{"formula": "α-Al₂O₃", "case": "substitutional phosphorus on the aluminum site (P_Al), charge +1, spin 1/2, about C3 symmetry, nucleus: Al with 6 O at 1.82 to 2.11 Å, 3.42 Å from the atom with the most spin, mean of 3 alike", "xc": "PBEsol on HSE06 geometries", "remark": "this charge is never the stable one", "²⁷Al quadrupolar coupling constant [MHz]": 4.62, "N↑ − N↓ in the atom's Voronoi cell [electrons]": 0.004}
{"formula": "wurtzite AlN", "sg": "P6₃mc", "case": "hydrogen in an interstitial position (Hᵢ), charge 0, spin 1/2, about C3v symmetry, nucleus: Al with 4 N at 1.88 to 1.90 Å, 3.69 Å from the atom with the most spin, mean of 3 alike", "xc": "hybrid DFT (HSE06)", "remark": "this charge is never the stable one", "²⁷Al quadrupolar coupling constant [MHz]": 1.86, "quadrupolar asymmetry parameter η_Q": 0.03, "N↑ − N↓ in the atom's Voronoi cell [electrons]": 0.004, "integrated s spin density inside the atomic PAW sphere [electrons]": 0.001, "p-orbital spin population in the atom's PAW sphere [electrons]": 0.001, "d-orbital spin population in the atom's PAW sphere [electrons]": 0.001}